First-principles data

We ran MACE-MPA-0 (machine-learned potential) on YbNi2Si2 (I4/mmm, no. 139) (-1.5% biaxial strain in the (100) plane) and found that its energy difference ΔE with respect to the unstrained lattice is 4.823 meV per atom and its mean in-plane stress (negative in compression) is -3.497 GPa.